Computed values

[DFT-PBEsol] orthorhombic LiGe₃P₃ (space group Pmc2₁, No. 26): conduction-band effective mass = 0.38 m₀
[PBE+D3(BJ)] In₂SeS, atomically thin sheet: in-plane ⟨Y2D⟩ = 50.31 N/m
[DFT-PBEsol] quartz-type BPO4 (space group P3121), +3% biaxial strain in the (0001) plane: lattice parameter a = 4.628 Å, unit-cell edge length c = 9.857 Å, density = 2.882 g cm⁻³, average nearest-neighbor distance ⟨dNN⟩ = 1.481 Å, minimum first-shell distance around B = 1.470 Å, longest B–X distance (X = first-shell neighbor) = 1.471 Å; vs measured: BPO4 (high-pressure trigonal, quartz form, P3121): density = 3.069 g/cm³ (X-ray density); BPO4 (low-quartz, P3121): a = 4.47, c = 9.93 Å (prepared under high pressure)
[rVV10] hexagonal PtSi (space group P6₃mc, No. 186): computed electronic band gap = 0.00 eV; vs measured: PtSi (phase not stated): band gap = 0 eV (metallic, no gap)
[MACE-MPA-0 (machine-learned potential)] BaEuAl8 (space group Cmmm): GH = 28.41 GPa, VRH Young's modulus = 72.90 GPa
[DFT-PBEsol] trigonal SrGaGeH (space group P3m1, No. 156): formation energy from the elements = -0.53 eV per atom
[DFT-PBEsol] tetragonal YSc₂AlN₄ (space group I4/mmm, No. 139), at p = 6 GPa: volume = 11.1 Å³ per atom
[PET-OMat-S (machine-learned potential)] tetragonal HfNi₂Si₂ (space group I4/mmm, No. 139), (001) in-plane biaxial strain of +1.6%, no out-of-plane cell relaxation: energy relative to the unstrained structure = 7.123 meV per atom, mean biaxial stress (tension positive) = 5.034 GPa
[DFT (LDA)] tetragonal TiNbN₂ (space group P4/mmm, No. 123), uniaxial strain ε = +0.5% along [001]: volume = 9.8 Å³ per atom
[DFT-PBEsol] PbTiO3 (space group Amm2), on the lattice of PbZrO3: average nearest-neighbor distance ⟨dNN⟩ = 1.970 Å, mean distance d_avg of the 6 nearest atoms from the Ti site = 2.108 Å
[PET-OMAD-S (machine-learned potential)] BaCd2Sb2 (space group P-3m1), on the lattice of BaCd2As2: elastic stiffness coefficient c11 = 113.1 GPa, elastic stiffness coefficient c12 = 71.18 GPa, elastic stiffness coefficient c13 = 70.18 GPa, elastic stiffness coefficient c33 = 87.95 GPa, elastic stiffness coefficient c44 = -3.53 GPa
[PET-MAD-S 1.6 (machine-learned potential)] orthorhombic In₂AlGaAs₃Sb (space group Amm2, No. 38), Amm2 configuration, 100% heteroatomic pairs: bulk elastic modulus = 56 GPa